Heusler SnMnNi₂
functional: WC
total magnetic moment per atom: 1.04 Bohr magnetons per atom
expt.: saturation moment per atom = 1.05 μB (L21, spontaneous magnetisation at 4.2 or 5 K)

WCrO₆ (tungsten chromium oxide) (Pm)
functional: rVV10
remark: doubtful
volume: 12.3 Å3/atom

ordered W₀.₇₅Mo₀.₂₅Se₀.₇₅Te₁.₂₅ (Pm), point defect P_Se (site 1 of 3), 1 out of 6
functional: PBE+D3(BJ)
unit cell dimension a: 6.199 Å
unit cell dimension b: 3.398 Å
lattice constant c: 13.07 Å
average distance from the impurity site to the 3 nearest atoms: 2.454 Å
volumetric strain based on volume per atom: -0.940 %

ordered In₀.₅Ga₀.₅Se (P6₃mc), 2D slab, N = 4 layers
functional: PBE+D3(BJ)
cleavage energy E_cl: 0.31 J/m²